Simulation summary

With r²SCAN+rVV10, we obtain for a slab model of the monoclinic ZrO2 (-101) surface (P21/c, free-standing, 8 cation layers) (with 1 HCl taken up on each face per 35 Å² cell) (remark: not checked against measurements; sensitive to the arrangement of H; the k-mesh can miss a band edge) a mean IE of the two faces of 8.04 eV, an electron affinity referenced to the mean vacuum level of the two surfaces of 3.90 eV and a calculated electronic band gap (counting any surface states) of 4.1 eV.